Simulation summary

Compound	Case	Functional	HOMO eigenvalue at an interatomic distance of 0.25 Å [eV]	HOMO eigenvalue at an interatomic distance of 0.3 Å [eV]	HOMO eigenvalue at an interatomic distance of 0.35 Å [eV]	HOMO eigenvalue at an interatomic distance of 0.4 Å [eV]	HOMO eigenvalue at an interatomic distance of 0.45 Å [eV]	HOMO eigenvalue at an interatomic distance of 0.5 Å [eV]
an isolated pair of neutral Mg and Hg atoms	lowest electronic state found	scalar-relativistic r2SCAN	-3.39	-4.03	-4.42	-6.07	-5.92	-5.51